Task: estimate the CCSD(T)//ωB97X-D3(BJ) result for the gas-phase dissociation CH2(SiH3)2 → CH2SiH3 + SiH3 (parent molecule: 1,3-disilapropane) (remark: not checked against measurements).
Answer: dissociation energy at 0 K 3.71 eV